Calculated properties

Li2CuNpSe4 (space group P2/m); r2SCAN; formation energy from the elements -1.13 eV atom⁻¹
C7H11N3O2S (space group #2); r²SCAN+rVV10; formation energy from the elements -0.12 eV atom⁻¹
lithium thallium mercury fluoride Li2TlHgF8 (space group #119); r2SCAN; formation energy from the elements -2.12 eV atom⁻¹
CaAlTeO6 (space group #163); r2SCAN; formation energy from the elements -2.11 eV atom⁻¹
calcium rhodium antimonide Ca2Rh3Sb (space group #166); r2SCAN; formation energy from the elements -0.69 eV atom⁻¹
Sr12Pd6In intermetallic (space group #204); r2SCAN; formation energy from the elements -0.45 eV atom⁻¹
YMnAl intermetallic (space group #62); r2SCAN; formation energy from the elements -0.34 eV atom⁻¹
Sr8SbP4 (space group C2/m); r²SCAN+rVV10; formation energy from the elements -1.12 eV atom⁻¹
scandium ruthenium antimonide ScRuSb2 (space group #129); r2SCAN; formation energy from the elements -0.57 eV atom⁻¹
rubidium potassium telluride RbKTe2 (space group #189); r²SCAN+rVV10; formation energy from the elements -0.99 eV atom⁻¹
HfPd9Sn2 intermetallic (space group #123); r2SCAN; formation energy from the elements -0.64 eV atom⁻¹
potassium bismuth neptunium sulfide K3Bi3NpS8 (space group #166); r²SCAN+rVV10; formation energy from the elements -1.13 eV atom⁻¹
Na2FeO4 (space group Cmcm); r²SCAN+U; formation energy from the elements -1.31 eV atom⁻¹ [lab value: Na2FeO4 (phase not stated): formation enthalpy -251 kcal/mol]
Y2RhAu3Al4 intermetallic (space group #115); r2SCAN; formation energy from the elements -0.83 eV atom⁻¹
RbNp(SO4)2 (space group P21/c); r2SCAN; formation energy from the elements -2.20 eV atom⁻¹
copper gold oxide CuAuO2 (space group #98); r2SCAN; formation energy from the elements -0.34 eV atom⁻¹
manganese aluminum hydride MnAl2H5 (space group #107); r2SCAN; formation energy from the elements -0.04 eV atom⁻¹
gallium hafnium tantalum nitride GaHfTa2N2 (space group #194); r2SCAN; formation energy from the elements -1.08 eV atom⁻¹
scandium hafnium nitride Sc2Hf2N3 (space group #12); r2SCAN; formation energy from the elements -1.77 eV atom⁻¹
calcium palladium iridium oxide CaPdIrO6 (space group #163); r2SCAN; formation energy from the elements -1.26 eV atom⁻¹
Cs3Rb3Te2Se4 (space group #189); r²SCAN+rVV10; formation energy from the elements -1.09 eV atom⁻¹
MgRh intermetallic (space group #12); r2SCAN; formation energy from the elements -0.41 eV atom⁻¹
cesium yttrium telluride Cs6YTe4 (space group #186); r²SCAN+rVV10; formation energy from the elements -1.30 eV atom⁻¹
actinium phosphide AcP2 (space group #9); r²SCAN+rVV10; formation energy from the elements -1.25 eV atom⁻¹
Zr7Bi intermetallic (space group #225); r2SCAN; formation energy from the elements -0.10 eV atom⁻¹
Mg5Ni6Sn (space group Cmmm); r2SCAN; formation energy from the elements -0.14 eV atom⁻¹
Pd15In4Bi intermetallic (space group #123); r2SCAN; formation energy from the elements -0.44 eV atom⁻¹
Hg3SbI3 (space group #6); r²SCAN+rVV10; formation energy from the elements -0.23 eV atom⁻¹
YGa3Al2 intermetallic (space group #15); r2SCAN; formation energy from the elements -0.30 eV atom⁻¹
zirconium iron silicide Zr6Fe16Si7 (space group #139); r2SCAN; formation energy from the elements -0.41 eV atom⁻¹
Rb2CeAg2S4 (space group C2/m); r²SCAN+rVV10; formation energy from the elements -1.31 eV atom⁻¹
Sc2Ni2Sn3 intermetallic (space group #63); r2SCAN; formation energy from the elements -0.47 eV atom⁻¹